{"compound": "aqueous [Ru(C3H2O4)2(H2O)2]²⁻", "system": "octahedral, singlet, ligand bound by 4 carboxyl O; ligand, in any protonation state: malonate", "method": "B3LYP-D4/C-PCM with 12 explicit outer waters", "mean ruthenium–carboxyl oxygen bond length [Å]": 2.091, "mean Ru–O(water) bond distance [Å]": 2.164, "total number of HBs donated to the outer solvating waters": 3, "number of H-bonds accepted by the solute from the outer waters": 10}